Calculated properties

- N(CH3)2 adsorbed on C-precovered (8.6 nm⁻²) Al-terminated Al3Ti(110), surface cell area 1.4 nm²: r²SCAN+rVV10//rev-vdW-DF2 (remark: the same calculation in rev-vdW-DF2 missed its lab check on clean surfaces; the surface itself rearranges; the layer rearranges into a lower form than its reference; the layer has a lower arrangement that the search missed; may include a further rebuilding of the surface) reaction energy to form it from the gases CH4, NH3 and H2 -0.34 eV, weakening of adsorption relative to the clean surface (positive if weaker) -1.29 eV
- non-crystalline AlN, reaction Al-N + CH3OH → Al-OCH3 + H-N of one molecule with one Al-N bond, in the product state for one representative 1.87 Å Al–N bond, attacked Al initially coordinated by 4 N, leaving N by 3 Al at 110° and 114° to that bond: r²SCAN+rVV10 (remark: a learned potential made the glass; other bonds change too; the molecule splits at another bond first; the attacked bond doesn't fully break) partial charge of the attacked aluminum from Bader analysis 2.44 e, net Bader charge on the departing N -2.04 e, Bader charge of the oxygen from the molecule -1.43 e, Bader charge on the transferred H atom 0.42 e